| Crystal | Space group | Method | Remark | Energy of mixing from HfZrAl3 and HfScAl3 in the C2 structure [meV/atom] |
|---|---|---|---|---|
| monoclinic intermetallic Hf2ZrScAl6 | C2 | vdW-DF3-opt2 | doubtful: it includes the strain energy of another functional's geometry | 5.876 |